Task: estimate the r2SCAN result for a complex of Sc-site Mg and O-site N in cubic scandium oxide (Ia-3, no. 206) (q = 0, point group C1).
Answer: bond length N-O (at the defect) 1.563 Å, mean distance from Mg to 2 O neighbours (for the defect's Mg) 2.007 Å and net spin moment 0 μB